At the r²SCAN level, InI [Cmcm] shows a conduction-band effective mass of 0.25 m0.

At the HSE06@PBE level, SnSi5Ge6 [Pm] shows a calculated bandgap of 0.8 eV.

According to r²SCAN, LaFe2P2 [I4/mmm] has a density of states within about 0.2 eV of the Fermi energy of 0.691 states/eV per atom.

At the r²SCAN level, NaNiTiF6 [P321] shows a net magnetization of 0.1 μ_B/atom.